At the HSE06 (partly with r2SCAN force constants) + T-matrix and Boltzmann transport level, Pt on Si's site in 4H-SiC (P63mc) (4H polytype, hexagonal (h) Si site, charge -1, 3 unpaired electrons, no free-carrier scattering, 1e20 defects/cm³) (remark: the same calculation in r2SCAN missed its lab check on dopants that give free carriers; the defect's scattering is probably a little low; leaves out scattering by the defect's spin or reorientation; from a small supercell, whose images affect the defect strongly) shows a 300 K lattice thermal conductivity k_⊥c of 147 W/m-K and a lattice thermal conductivity along the c axis at 300 K of 130 W/m-K.